- Nb6NiRh (space group Pm-3): r2SCAN meta-GGA bulk modulus 203 GPa
- CaSc2O4 (space group Cmcm): HSE06 hybrid DFT computed least direct gap 4.69 eV
- Y3InO6 (space group Ia-3): r2SCAN meta-GGA volume 14.5 Å³ per atom
- FeCo intermetallic (space group Fd-3m), (100) slab: r2SCAN meta-GGA surface energy 2.75 J/m²
- SrPdCu intermetallic (space group Pnma): r2SCAN meta-GGA formation energy -0.34 eV per atom
- Mg2Rh3Bi intermetallic (space group P-3m1), (01-12) slab: r2SCAN meta-GGA surface energy 1.21 J/m²
- Ca2Pd4As3 (calcium palladium arsenide) (space group P-62m), neutral Ca monovacancy: r2SCAN meta-GGA change of the net moment by a vacancy 0.00 μB
- Ca4ZnFe3Si8O24 (space group P2): r²SCAN+U volume 11.3 Å³ per atom
- MnNiP2 (space group Pmc21): r2SCAN meta-GGA volume 12.1 Å³ per atom
- Ga24Zn24AsO24N23 (space group Cm): r2SCAN meta-GGA density 5.87 g/cm³, energy above competing phases 97 meV/atom, cohesive energy 4.02 eV/atom
- LiPdGa2 intermetallic (space group Fm-3m): r2SCAN meta-GGA bulk modulus 101 GPa
- hexavanadium tridecaoxide (V6O13) (space group Cm): r²SCAN+U bulk modulus 171 GPa
- ordered Mg0.8Zn0.2O (space group C2/m): r2SCAN meta-GGA formation energy -2.69 eV per atom
- Ga11ScSi36C36N12 (space group Cm): HSE06 hybrid DFT computed band gap 3.53 eV
- Ag8Al7RhTe16 (silver aluminum rhodium telluride) (space group I-4): HSEsol formation energy -0.39 eV per atom
- RbGd2CuS4 (rubidium gadolinium copper sulfide) (space group Cmcm): r2SCAN meta-GGA bulk modulus 56 GPa
- Ba24Pt3Ti20SnO72 (space group P3m1): r2SCAN meta-GGA computed band gap 2.32 eV
- Ba3MoN3 (barium molybdenum nitride) (space group R-3): r2SCAN meta-GGA formation energy -0.87 eV per atom
- Ba3Tc2O8 (barium technetium oxide) (space group R-3m), (01-15) slab: r2SCAN meta-GGA surface energy 0.55 J/m²
- Ta2WSn intermetallic (space group P4_2/mmc), (221) slab: r2SCAN meta-GGA work function 4.07 eV
- LAMOX (La2Mo2O9) (space group P1), (010) slab: r2SCAN meta-GGA surface energy 0.48 J/m²
- Sb4Te5Se (space group P2/m): r²SCAN+rVV10 volume 32.0 Å³ per atom
- Mg16Zr16BN32 (space group P1), no spin: r2SCAN meta-GGA formation energy -1.52 eV per atom
- Sr5Rh14B10 (strontium rhodium boride) (space group Fmmm), (115) slab: the study of adsorption in HSE06 (starting from r²SCAN's structures) adsorption energy of CO by HSE06 -2.134 eV